First-principles data

SnPbGe2Si8 [P1] (-1.2% biaxial strain in the (010) plane) was studied in HSE06, where its theoretical bandgap equals 0.64 eV.
Within HSE06, Na$_{2}$LaBiTeS$_{3}$ [Pm, no. 6] (+1% uniaxial strain along [001]) is found to have a theoretical bandgap of 2.46 eV.
Within LDA, SiGe$_{4}$C [P3m1, no. 156] (at 3 GPa) is found to have a theoretical bandgap of 0.00 eV.
V$_{2}$Sn [I4/mmm, no. 139] (+2% biaxial strain in the (100) plane) was studied in HSE06, where its theoretical bandgap equals 0.00 eV.